When potassium metaantimonate [R$\bar{3}$, rhombohedral] (sheared by +6.75% between the [0001] and [11$\bar{2}$0] axes) is calculated with PBE, the mean NN distance is 2.130 Å, the shortest Sb–X distance (X in the first shell) is 2.025 Å and the first-shell Sb bond distance (max.) is 2.057 Å.
We ran r2SCAN+D3(BJ) on NbTi$_3$Si$_4$ [Pmmm, orthorhombic] and found that its electronic DOS in a window of about ±0.2 eV centered on the Fermi energy is 0.526 states/eV per atom.
We ran PET-OMat-S (machine-learned potential) on AgAl$_7$ [P$\bar{6}$m2, hexagonal] and found that its C$_{44}$ is 3.46 GPa and its Poisson's ratio ν$_H$ in the Hill approximation is 0.435.
When Ni$_3$Fe [I4/mmm, tetragonal] is calculated with PBEsol, the cell length a is 3.485 Å, the cell length c is 6.976 Å, the mass per unit volume is 9.093 g/cm^3 and the mean NN distance is 2.464 Å.
When NbNiSi$_4$ [F222, orthorhombic] (P = 4 GPa) is calculated with PBE, the first-shell Si bond distance (max.) is 2.705 Å and the volume change is -2.537 %.
We ran PBE+D3(BJ) on K2SrH2Br2 [P4/mmm] (at 8 GPa) and found that its volume per atom is 23.3 Å³/atom.
We ran PET-OMAD-S (machine-learned potential) on ordered Mg$_{0.25}$Cd$_{0.75}$S$_{0.5}$Se$_{0.5}$ [P3m1, trigonal] and found that its formation energy per atom is -0.77 eV/atom.
We ran r2SCAN on Hf2S [P63/mmc] (at 4 GPa) (remark: doubtful: the average over energy may be far from the value at the Fermi level itself, and can even change the other way) and found that its electronic DOS in a window of about ±0.2 eV centered on the Fermi energy is 0.361 states/eV per atom.